Calculated properties

With r²SCAN + T-matrix and Boltzmann transport, we obtain for a B-on-N substitution (BN) in β-silicon nitride (N(2c) site on the threefold axis, neutral, off-center B, defect concentration 1 × 10²⁰ cm⁻³, directionally averaged) (remark: this method missed its lab check; this method makes the pure crystal's conductivity far too high; a defect's relative effect may be much too large) a relative reduction in κph (300 K) of 35 %.
Calculations on a Ni interstitial defect (Ni_i) in beta-silicon carbide (uncharged defects, concentration 1×10^20 cm^-3) with PBEsol (partly with r²SCAN force constants) + T-matrix and Boltzmann transport (remark: the same calculation in r2SCAN missed its lab check; may not be converged in the phonon mesh) yield a relative reduction in κph (300 K) of 55 % and a Δ(1/κ) at 300 K of 2.6 m K/kW.
Calculations on a P-on-O substitution (PO) in B4 zinc oxide (defect charge -1, conc. 1E20 cm-3, w/o free-carrier scattering, directional avg.) with r²SCAN + T-matrix and Boltzmann transport (remark: this method missed its lab check on dopants that give free carriers; the defect's scattering is probably a little low; the change in the bonds probably reaches beyond the atoms calculated) yield a relative reduction in κph (300 K) of 30 % and a Δ(1/κ) at 300 K of 8.7 m K/kW.
Calculations on a vacancy on O's site in bixbyite In2O3 in Ia-3 (neutral, 1e20 defects/cm³) with r²SCAN + T-matrix and Boltzmann transport (remark: this method missed its lab check; a lower structure may have been missed; this charge state may not be the stable one) yield a relative reduction in κph (300 K) of 28 % and a Δ(1/κ) at 300 K of 29 m K/kW.
With PBEsol (partly with r²SCAN force constants) + T-matrix and Boltzmann transport, we obtain for an Y-on-Ga substitution (YGa) in cubic gallium arsenide (uncharged defects, concentration 1×10^20 cm^-3) (remark: the same calculation in r2SCAN missed its lab check; from a small supercell, whose images affect the defect strongly) a relative reduction in κph (300 K) of 51 % and a Δ(1/κ) at 300 K of 29 m K/kW.
Calculations on a Hf-on-Ga substitution (HfGa) in beta-gallium oxide (octahedral Ga site, +1 charge state, free-carrier scattering neglected, defect concentration 1×10²⁰ cm⁻³, directionally averaged) with PBEsol (partly with r²SCAN force constants) + T-matrix and Boltzmann transport (remark: the same calculation in r2SCAN missed its lab check on dopants that give free carriers; the defect's scattering is probably a little low; probably a little high, from the phonon mesh) yield a relative reduction in κph (300 K) of 22 % and a Δ(1/κ) at 300 K of 16 m K/kW.
With HSE06 (partly with r²SCAN force constants) + T-matrix and Boltzmann transport, we obtain for interstitial Fe in wurtzite AlN in P63mc (neutral, 2 unpaired electrons, 1e20 defects/cm³, averaged over directions) (remark: the same calculation in r2SCAN missed its lab check; leaves out scattering by the defect's spin or reorientation) a relative reduction in κph (300 K) of 58 % and a Δ(1/κ) at 300 K of 4.1 m K/kW.
With HSE06 (partly with r²SCAN force constants) + T-matrix and Boltzmann transport, we obtain for a Ge-on-Mg substitution (GeMg) in MgO (magnesium oxide) in No. 225 (1E20 defects/cc, defect charge +2, free-carrier scattering off) (remark: the same calculation in r2SCAN missed its lab check on dopants that give free carriers; the defect's scattering is probably a little low) a relative reduction in κph (300 K) of 21 % and a Δ(1/κ) at 300 K of 5.0 m K/kW.